Computed values

Crystal; Space group; Method; Remark; Formation energy [eV per atom]
Ga2SbI; P-6m2, no. 187; PET-MAD-S 1.6 (machine-learned potential); doubtful: it includes the strain energy of another functional's geometry; -0.05